Computed values

formula; space group; system; method; remark; result
Ge(111), with one Cl on each top Ge atom; -; etch step (*Ge)3GeCl + MeOH(g) → (*Ge)3Ge(OCH3) + HCl(g) (MeOH replacing Cl), 1.25 nm² cell; r2SCAN+rVV10; -; "zero-point contribution to the activation barrier measured from the adsorbed reactant 0.03 eV; zero-point vibrational energy (ZPVE) contribution to the transition state energy relative to isolated reactants 0.05 eV; zero-point energy correction to the adsorption energy prior to reaction 0.02 eV; zero-point energy correction to the reaction energy from separated reactants to separated products -0.11 eV"
H_i defect in amorphous In-Ga-Zn oxide, cation ratio In:Ga:Zn = 5:1:6; -; avg. over sites; HSE; "a learned potential made the glass; not checked against measurements; leaves out levels buried in the valence band, so may be too shallow; some of its traps are shallow in r2SCAN, and may ionise in a larger cell"; filled Kohn-Sham defect level relative to the conduction band minimum (charge -1, as a hydroxyl beside two trapped electrons) -0.70 eV
wurtzite gallium nitride; P63mc; pair made of a substitutional Si impurity at the Ga site and a vacant N site, total magnetic moment 1 μB for q = +3 and 0 μB for q = +2, metastable configuration at q = +2; HSE; "one charge is never the lowest (negative U); the pair isn't bound at some charges"; "ΔQ (+3/+2) 3.63 amu^½ Å; maximum atomic displacement between charge states +3 and +2 0.24 Å"
ZnF(a) → Zn(a) + F(a) dissociation step on the W(110) facet; -; -; r2SCAN+rVV10//rev-vdW-DF2; this method puts whole depositions too far uphill; ΔEr (each adsorbed species calculated separately) -0.28 eV
platinum cluster containing 2 atoms, supported on silver(111); -; without surface reaction; r2SCAN+rVV10; this method missed its lab check; energy of the heaped or upright form less the flat-lying form 2.19 eV
beta-Si3N4; P63/m; Hg on Si's site, net spin 1 μB at charge -3 and 0 μB at charge -4; HISS; "it has rearranged away from the named sites; one charge is never the lowest (negative U); an unsure charge correction; such values missed their lab check"; "vertical photoionization energy for electron emission from charge state -4 2.11 eV; classical (Franck-Condon) emission energy for radiative hole capture at charge -4 4.52 eV"
x = 1.5 composition of a-SiOₓ modeled by Si44O66; -; reaction Si-Si + H2O → Si-OH + H-Si of one molecule with one Si-Si bond, at one 2.42 Å bond picked for a low transition state and for a low product, with the attacked Si bonded to 2 O and 2 Si, and the leaving Si to 2 O and 2 Si at angles of 102°, 111° and 117° to the bond, with the molecule beside it, before it reacts; r2SCAN+rVV10; the glass is a bond-switching model; "distance d between the Si at the site of attack and the leaving Si 2.40 Å; Si–O distance (attacked atom to the molecule's O) 2.83 Å; separation of the migrating hydrogen from the molecule-derived oxygen 0.97 Å; Si(leaving)–H(transferred) distance 3.21 Å"
aqueous cleavage of the Si-N bond of SiF3-NHSiH3 (a cluster model of silicon nitride) by acetic acid; -; 3 extra explicit H2O, [etchant] = 1 M, associative pathway; ωB97M-V/C-PCM//B3LYP-D4; this method missed its lab check; "G(TS5, Si–N cleavage) − G(separated reactants) at 25 °C 32.8 kJ mol⁻¹; Gibbs energy ΔG of the post-reactive complex relative to the reactants at infinite separation (25 °C) -16.9 kJ mol⁻¹"